{"compound": "triclinic Ca2Cd15Al2Si6O32", "space_group": "P-1, #2", "system": "neutral Cd-site vacancy (V_Cd), Cd-rich", "method": "r2SCAN", "ΔEf [eV]": 2.94}
{"compound": "monoclinic ordered Hg0.25Cd0.5Zn0.25O", "space_group": "Pc, #7", "system": "neutral Cd-site vacancy (V_Cd), Cd-rich", "method": "r2SCAN", "ΔEf [eV]": 4.95}
{"compound": "monoclinic CuMo2SbO8", "space_group": "C2/c, #15", "system": "neutral O-site vacancy (V_O), O-rich", "method": "r2SCAN", "ΔEf [eV]": 3.78}
{"compound": "Zr5Pt2In4", "space_group": "Pbam", "system": "neutral In vacancy, In-rich", "method": "r2SCAN", "ΔEf [eV]": 2.00}